First-principles data

BaSrHf2O6 (I-42m), (110) surface, ending in BaSrO2 over O, from the bulk band edges
functional: r2SCAN
IP: 4.17 eV

Sr₂BN₂I (P2₁/m), (0 0 1) surface plane, top layer N, then B, from the bulk band edges
functional: r2SCAN
IP: 4.57 eV

K2Y4Cu4Se9 (C2/m), (001) surface, ending in KCu over Se, from the bulk band edges
functional: HSE06
IP: 4.76 eV

BaInGaF₆ (P3m1), (11-22) surface plane, top layer F, then a half-occupied layer of F and GaF, from the bulk band edges
functional: HSE06
IP: 5.83 eV